Computed values

Sc$_{8}$Al$_{7}$Au (I4/mmm, #139) (close pair) was studied in r²SCAN, where its minimum Au–Au separation equals 3.960 Å.